DFT results

crystal, system, theory, remark, barrier to migrate 10 Å from its lowest site [eV]
Fe dissolved interstitially in a-SiCN:H with 39% H, "0 charge state, average over supercells", HSE06 on r²SCAN geometries, not checked against measurements; the glass is a bond-switching model; charge or spin leaves the guest in some cells; an electronic state is unsure, 2.63
an extra Ge atom in porous organosilicate glass (SiCOH) with two methyl groups to three Si, "charge 0, mean over cells", r²SCAN, not checked against measurements; the glass is a bond-switching model, 2.85
an extra Rh atom in amorphous silicon oxycarbide with 9% C and no H, "charge +1, mean over cells", DD-PBE0 on r²SCAN geometries, not checked against measurements; the glass is a bond-switching model; an electronic state is unsure, 1.81
an extra Y atom in amorphous AlN, "charge +1, mean over cells", HSE06 on r²SCAN geometries, not checked against measurements; a learned potential made the glass; a lower path may be missing, 4.36
La interstitial in a-In₂O₃, "+3 charge state, average over supercells", DD-PBE0 on r²SCAN geometries, not checked against measurements; a learned potential made the glass; a lower path may be missing, 3.93
single Ni interstitial in borosilicate glass containing four B per 15 Si atoms, "+1 charge state, average over supercells", PBEsol on r²SCAN geometries, not checked against measurements; the glass is a bond-switching model, 0.87
Y interstitial in a-Ta₂O₅, "+3 charge state, average over supercells", PBEsol on r²SCAN geometries, not checked against measurements; a learned potential made the glass, 2.51
Rh interstitial in a-SiBCN with 8% H, "+1 charge state, average over supercells", HSE06 on r²SCAN geometries, not checked against measurements; the glass is a bond-switching model; the guest binds to a flaw of the glass in some cells; charge or spin leaves the guest in some cells; a saddle is unconfirmed, 3.24
La dissolved interstitially in a-SiCN:H with 21% H, "+1 charge state, average over supercells", HSE06 on r²SCAN geometries, "not checked against measurements; the glass is a bond-switching model; the guest binds to a flaw of the glass in some cells; a lower path may be missing; the glass settles at the lowest site, which raises the barrier", 4.33
an extra Ag atom in amorphous La2Si2O7, "charge 0, mean over cells", r²SCAN+rVV10 on r²SCAN geometries, not checked against measurements; a learned potential made the glass, 1.81
W interstitial in a-Ta₃N₅, "+6 charge state, average over supercells", r²SCAN, "not checked against measurements; a learned potential made the glass; a saddle is unconfirmed; a lower path may be missing; the glass settles at the lowest site, which raises the barrier", 8.31
Ga interstitial in a-Y₂O₃, "+3 charge state, average over supercells", PBEsol on r²SCAN geometries, not checked against measurements; a learned potential made the glass, 4.04
single Mo interstitial in bond-switching amorphous SiO₂ of ordinary density, "0 charge state, average over supercells", DD-PBE0 on r²SCAN geometries, not checked against measurements; the glass is a bond-switching model, 2.36
an extra Mg atom in amorphous Ga2O3, "charge +2, mean over cells", r²SCAN+rVV10 on r²SCAN geometries, not checked against measurements; a learned potential made the glass; a lower path may be missing, 2.86
extra Fe atom in FSG dielectric (SiOF) (7% F), "+1 charge state, average over supercells", DD-PBE0 on r²SCAN geometries, not checked against measurements; the glass is a bond-switching model, 0.50
Ti interstitial in a-HfO₂, "+4 charge state, average over supercells", PBEsol on r²SCAN geometries, "not checked against measurements; a learned potential made the glass; a saddle is unconfirmed; a lower path may be missing; may be too low, as a lower state was found", 3.61
Co interstitial in a-MgAl₂O₄, "+1 charge state, average over supercells", r²SCAN+rVV10 on r²SCAN geometries, not checked against measurements; a learned potential made the glass, 1.83
Rh interstitial in a-TeO₂, "0 charge state, average over supercells", r²SCAN+rVV10 on r²SCAN geometries, not checked against measurements; a learned potential made the glass; a lower path may be missing, 2.09
Ni interstitial in a-LaAlO₃, "+2 charge state, average over supercells", HSE06 on r²SCAN geometries, not checked against measurements; a learned potential made the glass; a lower path may be missing; an electronic state is unsure, 2.59
Ru interstitial in a-Sc₂O₃, "+2 charge state, average over supercells", DD-PBE0 on r²SCAN geometries, "not checked against measurements; a learned potential made the glass; an electronic state is unsure; a lower path may be missing; the glass settles at the lowest site, which raises the barrier", 3.12
an extra Mo atom in amorphous ZrSiO4, "charge +2, mean over cells", PBEsol on r²SCAN geometries, not checked against measurements; a learned potential made the glass, 2.14
Sn interstitial in a-SiBCN with 8% H, "0 charge state, average over supercells", DD-PBE0 on r²SCAN geometries, "not checked against measurements; the glass is a bond-switching model; the guest binds to a flaw of the glass in some cells; the glass settles at the lowest site, which raises the barrier; a lower path may be missing", 1.87
interstitial Co in low-density vitreous SiO₂, "0 charge state, average over supercells", DD-PBE0 on r²SCAN geometries, not checked against measurements; the glass is a bond-switching model; an electronic state is unsure, 0.73
Ni interstitial in a-Zr₂Al₂O₇, "+2 charge state, average over supercells", DD-PBE0 on r²SCAN geometries, not checked against measurements; a learned potential made the glass, 2.71